Calculated properties

monoclinic LaP$_7$ [P2$_1$/c, no. 14] by DD-r²SCANH with spin-orbit coupling => bandgap difference (lowest direct − fundamental, DD-r2SCANH) 0.13 eV
monoclinic CaGa$_3$LaOS$_6$ [P2$_1$, no. 4] by DD-r²SCANH with spin-orbit coupling => bandgap difference (lowest direct − fundamental, DD-r2SCANH) 0.00 eV